crystal, case, method, Wiberg bond order (WBO) of the gallium–nitrogen bond to the leaving group, IAO-derived charge of the gallium center [e], charge of the departing N atom in the intrinsic atomic orbital basis [e], bond order (Wiberg) of the nascent Ga–F bond
"transition state 1 of the GaF2(H2O)-NHGa(OH)2(H2O) + HF2⁻ reaction in water (Ga–N scission, cluster model of GaN)", "3 further explicit waters, etchant at 1 mol/L, a path on which the metal first binds the new group; at this point: Ga-F forms", ωB97M-V/SMD//B3LYP-D4, 0.58, 1.45, -0.95, 0.13